Computed values

r2SCAN meta-GGA run on amorphous B0.46Ca0.23Al0.19Si0.12O1.45 (remark: a learned potential made the glass) finished: total dielectric constant (electronic + ionic) = 6.444
r2SCAN meta-GGA run on amorphous B69Al26Si5 oxynitride with 18% N (remark: a learned potential made the glass) finished: total dielectric constant (electronic + ionic) = 4.837